Calculated properties

Compound	Symmetry	Case	Method	Mean outward NN displacement Δr around the defect [Å]	max. displacement of host atoms [Å]
tetragonal Mo2 O10 Ru1 V1	No. 75	neutral Vac_{O} (next to 1 V), 28-atom cell	r2SCAN	0.273	0.273
monoclinic Co1 Ge4 Ni7	No. 6	neutral V_{Ni} (site 5 of 7), 24-atom cell	r2SCAN	-0.017	0.059
monoclinic Al2 Ga3 In2 N7	No. 8	neutral V_{N} (next to 2 Al, 1 Ga and 1 In), 42-atom cell	r2SCAN	0.009	0.267
hexagonal Mg15 Sc1	No. 187	neutral V_{Mg} (site 5 of 5), 48-atom cell	r2SCAN	-0.026	0.079
trigonal In2 Mg3 Pd4	No. 164	neutral Pd_{In}, 36-atom cell	r2SCAN	-0.038	0.195
rhombohedral In1 Se2 Y1	No. 166	neutral V_{Y}, 28-atom cell	r2SCAN	0.217	0.271
TiNb3C3	R3m	neutral Ti vacancy, 28-atom cell	r2SCAN	0.034	0.105
ScInAl2N4	Pmm2	neutral In vacancy, 32-atom cell	r2SCAN	0.069	0.142
tetragonal Ta1 Ti1	No. 123	neutral Ti_{Ta} (8-fold site), 32-atom cell	r2SCAN	0.000	0.191
rhombohedral Al4 P1 Sb3	No. 160	neutral V_{Sb} (site 3 of 3), 32-atom cell	r2SCAN	-0.191	0.467
hexagonal Mo1 Te8 Ti1 W2	No. 187	neutral Ti_{W}, 36-atom cell	r2SCAN+rVV10	0.022	0.036
tetragonal Ca2 Cu4 P1 Si3	No. 99	neutral V_{Cu} (next to 2 P and 2 Si), 30-atom cell	r2SCAN	-0.006	0.076
NbW2MoCo8	P3m1	neutral Mo-on-W antisite (next to 12 Co, 1 Mo and 3 W), 36-atom cell	r2SCAN	0.001	0.015
tetragonal Ag1 As2 In3 S2	No. 115	neutral V_{In} (next to 2 As and 2 S), 32-atom cell	r2SCAN	-0.195	0.341
MgCoB	P4/nmm	neutral Mg vacancy, 24-atom cell	r2SCAN	-0.008	0.148
tetragonal Fe2 Ge1 La2 Si1	No. 99	neutral V_{Fe}, 24-atom cell	r2SCAN	-0.021	0.098
cubic Al2 Cu1 Ir1	No. 225	neutral V_{Al}, 32-atom cell	r2SCAN	-0.062	0.157
Si7C5Ge2	Imm2	neutral Si vacancy (site 3 of 4), 28-atom cell	r2SCAN	0.029	1.891
tetragonal Al1 Ga9 Mg2	No. 123	neutral V_{Mg}, 24-atom cell	r2SCAN	-0.088	0.175
monoclinic C1 N3 Nb2 Ta6	No. 10	neutral V_{N} (site 1 of 3), 24-atom cell	r2SCAN	-0.009	0.024
tetragonal Ca2 Co1 Ni3 P4	No. 115	neutral V_{Co}, 40-atom cell	r2SCAN	0.082	0.095
hexagonal C2 Sc4 Se1 Sn1	No. 187	neutral Sn_{Se}, 32-atom cell	r2SCAN	0.126	0.146
tetragonal Al2 Ni2 Zn1	No. 127	neutral Al_{Ni}, 30-atom cell	r2SCAN	0.046	0.365
trigonal Mo3 Se2 Te6 Ti1	No. 156	neutral V_{Se} (next to 3 Mo), 36-atom cell	r2SCAN+rVV10	0.336	0.529
rhombohedral Mo2 Ni1 Ru1 Si2	No. 160	neutral V_{Si} (10-fold site), 24-atom cell	r2SCAN	0.001	0.125
CaGe2	P-3m1	neutral Ge vacancy (site 2 of 4), 36-atom cell	r2SCAN	-0.137	0.140
monoclinic K3 Si1 Te3	No. 12	neutral V_{Te} (7-fold site), 28-atom cell	HSE06	-0.327	0.348
tetragonal Al1 Co6 Ti1	No. 123	neutral V_{Co} (next to 8 Co and 4 Ti), 32-atom cell	PBEsol	-0.016	0.098
cubic Ir1 Nb1 Ta1 Ti1	No. 216	neutral Nb_{Ta}, 32-atom cell	r2SCAN	0.001	0.011
orthorhombic As1 La1 S1	No. 62	neutral As_{S}, 48-atom cell	r2SCAN	0.053	0.061
tetragonal Ag1 Cu1 Hg1 Sn1 Te4	No. 82	neutral Hg_{Cu}, 32-atom cell	r2SCAN	0.243	0.251
monoclinic Pd2 S4 U1	No. 15	neutral S_{Pd}, 28-atom cell	PBEsol	-0.022	0.128